Calculated properties

monoclinic AgCdAlSe3 (space group Cm, No. 8) by PBEsol → Voigt–Reuss–Hill shear modulus 16.39 GPa, Young's modulus (Voigt–Reuss–Hill average) 44.88 GPa, VRH Poisson's ratio 0.369, longitudinal sound speed in the polycrystalline material 3.870 km/s, transverse acoustic velocity vT in polycrystalline form 1.764 km/s
tetragonal Ni2CuAl (space group P4/mmm, No. 123) by SevenNet-l3i5 (machine-learned potential) → Voigt–Reuss–Hill shear modulus 56.84 GPa, Young's modulus (Voigt–Reuss–Hill average) 154.0 GPa, elastic constant C11 242.5 GPa, elastic constant C12 138.7 GPa, elastic constant C13 161.3 GPa, elastic constant C33 188.9 GPa